Calculated properties

Task: estimate the PBE result for monoclinic Sr2HfSnO6 (C2/m) (at 3 GPa).
Answer: mean electron mass 0.39 m_e

Task: estimate the SevenNet-l3i5 (machine-learned potential) result for Lu3In2N5 (C2/m).
Answer: bulk modulus 174 GPa

Task: estimate the WC result for PbSn4S5 (I4/mmm) (+0.8% biaxial strain in the (001) plane).
Answer: energy relative to the unstrained cell 1.639 meV/atom and mean in-plane stress, positive in tension 1.284 GPa

Task: estimate the PBEsol result for In7NP3As3 (Imm2).
Answer: longest distance from As to its first shell of neighbours 2.607 Å

Task: estimate the revTPSS result for tetragonal CaPbZr2O6 (I-42m) (remark: doubtful: it includes the strain energy of another functional's geometry).
Answer: energy of formation -2.90 eV/atom

Task: estimate the MACE-MPA-0 (machine-learned potential) result for orthorhombic Hf3Nb5N8 (Fmm2) (remark: without LO-TO splitting).
Answer: top optical phonon 619 cm-1

Task: estimate the r2SCAN result for silicon-II.
Answer: bulk modulus 110 GPa
Experimentally, Si (Fd-3m) has a bulk modulus of 98 GPa (isothermal).

Q: What does WC give for orthorhombic tantalum pentoxide (Pmm2) (remark: doubtful: it includes the strain energy of another functional's geometry)?
A: The energy of formation is -2.82 eV/atom.
As measured, Ta2O5 (phase not stated) has a formation enthalpy of -2090.9 kJ/mol (298 K).